Compound  Symmetry  System  Theory  Remark  Defect formation energy [eV]
Mg2Zn4S3Te3  P3m1  neutral Te vacancy defect (site 3 of 3), 36 atoms per supercell, pure elements as reference  PET-OMat-S (machine-learned potential)  -  2.87
Zr2NbMoN4  Pmm2  neutral H in an interstitial position, 32 atoms per supercell, pure elements as reference  LDA  -  0.51
ZrTaC2  P4/mmm  neutral Ta-on-Zr antisite, 32 atoms per supercell, pure elements as reference  MACE-MPA-0 (machine-learned potential)  -  0.31
Na2Au2PbGe  Cm  neutral Na vacancy defect (site 2 of 2), 24 atoms per supercell, pure elements as reference  PET-OMAD-S (machine-learned potential)  -  1.33
ordered In0.5Al1.5O3  R3  neutral O vacancy defect (4-fold site), 40 atoms per supercell, pure elements as reference  SevenNet-0 (machine-learned potential)  -  4.87
C14 ZrAl2  P63/mmc  neutral Al vacancy (site 2 of 2), 36-atom cell, Al-rich  r²SCAN  -  2.34
CuPt-ordered Ga2PAs  R3m  neutral P vacancy, 28-atom cell, from the pure elements  PET-OMat-S (machine-learned potential)  -  2.02
RhAl2  P4/mmm  neutral Rh vacancy, 24-atom cell, Al-rich  SevenNet-0 (machine-learned potential)  -  -0.08
CsRbTeSe4  Cm  neutral Te-on-Se antisite (site 2 of 2), 28 atoms per supercell, pure elements as reference  PET-MAD-S 1.6+D3(BJ) (machine-learned potential)  -  0.17
InGaAl2N4  Pm  neutral N vacancy defect (next to 3 Al and 1 Ga), 32 atoms per supercell, pure elements as reference  PET-OMat-S (machine-learned potential)  -  4.11
double perovskite Ba2NiMoO6  Fm-3m  neutral Ba vacancy defect, 30 atoms per supercell, pure elements as reference  PBE  doubtful  7.44
In3GaAl2N6  P3m1  neutral Al-on-In antisite (site 3 of 3), 36 atoms per supercell, pure elements as reference  PBEsol  -  -3.31
NbWS2Se2  P3m1  neutral Se-on-W antisite, 24 atoms per supercell, pure elements as reference  SevenNet-0 (machine-learned potential)  doubtful: it includes the strain energy of another functional's geometry  4.37
In2AlAs3  I-4m2  neutral As-on-Al antisite, 30-atom cell, from the pure elements  WC  doubtful: it includes the strain energy of another functional's geometry  2.06
MgSn3Zn2O6  Pm  neutral O vacancy defect (next to 3 Sn and 1 Zn), 24 atoms per supercell, pure elements as reference  vdW-DF-C09  doubtful: it includes the strain energy of another functional's geometry  3.51
InGaAs2  P3m1  neutral As vacancy (site 3 of 6), 48-atom cell, from the pure elements  PBEsol  -  2.54